Task: estimate the DFT (r2SCAN) result for a Ca3SnSe4(110) slab in No. 123 (14.7 Å slab).
Answer: E_surf 0.39 J m⁻²

Task: estimate the PET-OMAD-S (machine-learned potential) result for ScZrP2 in No. 123.
Answer: lowest optical phonon frequency at Γ (imaginary shown as negative) 131.3 1/cm

Task: estimate the DFT (LDA) result for a neutral Au-on-In antisite in Ti2Pd2Au2InAl in P-4m2 (32-atom cell, from the pure elements) (remark: doubtful: it includes the strain energy of another functional's geometry).
Answer: defect formation enthalpy ΔHf 0.40 eV

Task: estimate the hybrid DFT (HSE06) result for an Y substitutional on Sc in thortveitite-type Sc2Ge2O7 (substituted fraction x = 1/6).
Answer: substitution energy E_sub -0.48 eV

Q: What does HSEsol give for a Rh3Si(101) slab in No. 140 (10.8 Å slab)?
A: The vacuum work function is 4.97 eV.

Q: What does DFT (r2SCAN) give for the (110) surface of Ba2YOsO6 in Fm-3m (11.8 Å film) (remark: not the ground state)?
A: The vacuum work function is 3.36 eV.

Task: estimate the HSE12s result for an AuAsTe4(010) slab in No. 12 (6.3 Å slab).
Answer: calculated band gap Eg 0.21 eV

Task: estimate the PET-OMAD-S (machine-learned potential) result for CdHg5Te6 in P31m.
Answer: incompressibility 38 GPa

Task: estimate the vdW-DF3-opt1 result for Au substituting for Ti (15-fold site) in Ti5Ge3 in P63/mcm (1 in 20).
Answer: density of states N(E) averaged over approximately EF ± 0.4 eV 0.761 states/eV per atom

Task: estimate the rev-vdW-DF2 result for a Hf substitutional on Ti in TiV5W2 in No. 139 (substituted fraction x = 1/4).
Answer: density of states N(E) averaged over approximately EF ± 0.4 eV 1.414 states/eV per atom

Task: estimate the DFT (r2SCAN) result for a Cu substitutional on Hg in ordered Hg0.5Zn0.5Se in No. 122 (substituted fraction x = 1/10).
Answer: substitution energy E_sub 0.60 eV

Task: estimate the DFT (PBEsol) result for a Sb substitutional on Te in NpAsTe in No. 129 (12.5% Sb substitution).
Answer: density of states N(E) averaged over approximately EF ± 0.4 eV 2.230 states/eV per atom, spin polarisation of the electronic states near the Fermi level 88.48 %, net spin magnetization integrated over the cell 28.08 μ_B and largest local spin magnetic moment μ_spin 3.393 μ_B

Q: What does MACE-MPA-0 (machine-learned potential) give for a FeCoGa(100) slab in No. 107 (4.3 Å slab)?
A: The E_surf is 1.97 J m⁻².

Task: estimate the HISS result for a Mg3HfNi4(110) slab in No. 123 (8.7 Å slab) (remark: doubtful: it includes the strain energy of another functional's geometry).
Answer: E_surf 1.39 J m⁻²

Task: estimate the DFT (r2SCAN) result for a neutral Se antisite on the Sn site (next to 4 Se and 2 Te) in Sn2Ge3Se4Te in No. 8 (30-atom host supercell).
Answer: calculated gap between the highest occupied and lowest unoccupied levels 0.000 eV

Task: estimate the r2SCAN+D3(BJ) result for TiBr2Cl in Ama2.
Answer: D_calc 3.767 g/cm³, average nearest-neighbor distance ⟨dNN⟩ 2.482 Å, cell parameter a 5.835 Å, lattice parameter b 6.564 Å, unit-cell edge length c 11.19 Å and mean interatomic distance between chlorine and its 2 nearest neighbouring atoms 2.414 Å